formula & space group & theory & mean interband ε2 from 800 to 2500 nm \\
\hline
rhombohedral Y8Si3Te3Se & R-3m, #166 & r²SCAN+rVV10 & 14 \\
orthorhombic Cu6AgAu5 & Cmmm, #65 & r2SCAN meta-GGA & 9.4 \\